- threefold-coordinated As with a dangling bond (bonded to one Al, one Ga and one In) near the interface of Al₂O₃ on As-terminated (001) In₀.₅Ga₀.₅As, 1.0 Å into the In0.5Ga0.5As from interface 2, the lower As-terminated (001) face of In0.5Ga0.5As against Al2O3, total charge -1, reaction: As-H → bare As + H in a nearby bond: HSE06 hybrid DFT (remark: one path at one site in one model; the bonds that change differ from those named; not checked against measurements) energy of the initial state relative to the neutral passivated site alone and an electron at the conduction edge of In0.5Ga0.5As 0.52 eV, energy of the transition state relative to the neutral passivated site alone and an electron at the conduction edge of In0.5Ga0.5As 1.48 eV, energy of the final state relative to the neutral passivated site alone and an electron at the conduction edge of In0.5Ga0.5As 0.59 eV